| formula | symmetry | system | functional | remark | result |
|---|---|---|---|---|---|
| monoclinic HfO2 | P21/c | Ti on Hf's site next to Zr on Hf's site, charge 0, atom: O with 1 Ti at 1.92 Å, 1 Zr at 2.09 Å and 1 Hf at 2.16 Å, 1.9 Å from the defect | r2SCAN meta-GGA | - | ground-state q_Bader(O) -1.23 e; defect-induced change in the Bader charge on oxygen 0.06 e |
| amorphous indium gallium oxide with an atomic In:Ga ratio of 2:1 | - | O atom (bonded to 3 In; 2.80 Å from the defect) at an O vacancy holding one H (charge +1; as H on metal; the missing O was bonded to 2 In and 1 Ga; nearest metals In at 1.9 Å, Ga at 2.0 Å, In at 2.5 Å, In at 3.4 Å and In at 3.4 Å) | r2SCAN meta-GGA | not checked against measurements; a learned potential made the glass; without the cell's charged background, about 0.2 eV higher per unit of positive charge; with the core hole its sign may differ | initial-state chemical shift of the O 1s binding energy from its mean in the defect-free film -0.64 eV; O 1s binding energy shift without final-state effects, relative to the same atom in the absence of the defect -0.01 eV |
| α-cristobalite SiO2(101) surface with 4.9 single silanol groups per nm² | - | band of the bend of OH bonded to Si (mixed with the Si-O stretch of OH bonded to Si; motion of the slab's own bonds; 5 modes per cell) at the reacting site after the step O-SiMe3* + BCl3 → O-BCl2* + SiMe3Cl (earlier: SiMe3(NMe2) binds at O-H and loses NMe2 as HNMe2), cell area 1.6 nm² | r2SCAN+rVV10 | not checked against measurements; the product may have lower forms | IR intensity per cell from the dynamic dipole normal to the surface 410 km/mol |
| beta-Ga2O3 | C2/m | Si on the Ga site paired with Zn on the Ga site, charge +1, spin 1/2, on the Ga site with 4 O at a mean 1.84 Å and the Ga site with 4 O at a mean 1.84 Å, about C1 symmetry, nucleus: Si with 4 O at 1.63 to 1.66 Å, part of the defect, 4.72 Å from the atom with the most spin | HSE06 hybrid DFT | the isotropic part lacks core polarization | eigenvalue of A(²⁹Si) closest to zero -0.10 MHz; ²⁹Si A-tensor principal component of second-largest magnitude 0.26 MHz; ²⁹Si HF tensor principal value A_ii (largest in magnitude) 0.30 MHz |